According to r2SCAN shifted to the HSE06 gap, Ag<sub>4</sub>SiS<sub>4</sub> (space group C2, monoclinic) has a theoretical E<sub>onset</sub> − E<sub>g</sub> of 0.78 eV, a direct absorption onset at α = 10 μm⁻¹ of 2.49 eV, a 589 nm absorption coefficient due to k-conserving transitions of 0.97 per μm and an ideal PCE at 0.5 μm absorber thickness (direct transitions only) of 14.7 %.